Computed values

With r2SCAN molecular dynamics, we obtain for one impact of a neutral 25 eV Ar atom on initially adsorbate-free p(2×2) asymmetric-dimer Si(100) slab with F added at an areal density of 8.5 nm⁻² (target at 0 K, bombarded at normal incidence, line of incidence 0.78 Å from F (1.4 Å above the surface) and 0.24 Å from Si (0.1 Å deep), depth zero at the highest host atom, negative on the vacuum side) (remark: one trajectory, not a mean) a ΔE_pot(t = 487.1 fs) of 11.47 eV.

Calculations on one impact of a neutral 25 eV Ar atom on fluorinated monoclinic HfO2(-111), with 18.3 F per nm², after adding 3.1 HF per nm² (vertical incidence, aimed 0.1 Å from the highest Hf, line passing 0.82 Å from an F at z = +1.7 Å and 0.10 Å from an Hf at z = 0 (z up from the top), slab 0 K, depth below the host's top atom, negative above) with r2SCAN molecular dynamics (remark: the total energy wasn't well conserved; one trajectory, not a mean) yield a ΔE_pot(t = 53 fs) of 8.72 eV, a ΔE_pot(t = 64.9 fs) of 8.87 eV, a ΔE_pot(t = 76.9 fs) of 9.49 eV, a ΔE_pot(t = 88.9 fs) of 11.10 eV, a ΔE_pot(t = 129.1 fs) of 10.23 eV and a ΔE_pot(t = 290.1 fs) of 8.24 eV.